1. pseudo-hollandite TlCr$_5$S$_8$: HSE06 hybrid DFT computed band gap 1.85 eV
2. MgNb$_2$Ir$_2$ [P4/mbm]: r2SCAN meta-GGA reflectance (450 nm) 54 %, reflectance (550 nm) 54 %, reflectance (633 nm) 54 %, reflectance (650 nm) 54 %